Calculated properties

Q: What does DFT-r2SCAN give for a (100)-oriented surface of CaRhGa$_{3}$ (space group I4mm) (8.4 Å thick layer)?
A: The calculated band gap is 0.00 eV.

Q: What does PBEsol+D3(BJ)-ATM give for the neutral point defect Va$_\text{Pt}$ in SrPtO$_{3}$ (space group Cmcm) (supercell size: 30 atoms) (remark: doubtful: the moment doesn't fit the electron count, so bands are partly filled on this k-mesh)?
A: The net spin moment of the cell is 3.333 μB and the largest spin moment on one atom is 0.355 μB.

Q: What does r²SCAN+rVV10 give for a neutral Sn interstitial in Na2SnBr4 (space group Cmmm) (28-atom cell, from the pure elements)?
A: The formation energy is 2.16 eV.

Q: What does DFT-PBEsol give for a sheet of ZrSeTe (remark: doubtful: the k-points may have missed a band edge, or a crossing of bands)?
A: The work function is 5.00 eV.

Task: estimate the DFT-HSE06 result for hexagonal perovskite Ba$_{5}$Ta$_{4}$O$_{15}$.
Answer: formation energy -3.16 eV per atom

Q: What does DFT (LDA) give for SrCa2PdAl3Ge2 (space group Amm2)?
A: The formation energy is -0.68 eV per atom.

Task: estimate the DFT-HSE06 result for Se substituting for S in KNa2PO3S (space group Cm) (1 in 4).
Answer: lattice constant a 7.803 Å, lattice constant b 8.038 Å, lattice constant c 5.500 Å, mean distance from the doped site to its nearest neighbour 2.236 Å and change in volume per atom 1.572 %

Task: estimate the DFT (LDA) result for the (10-10) surface of D019 WIr3 (space group P63/mmc) (14.3 Å film) (remark: doubtful: it includes the strain energy of another functional's geometry).
Answer: surface energy 3.90 J/m²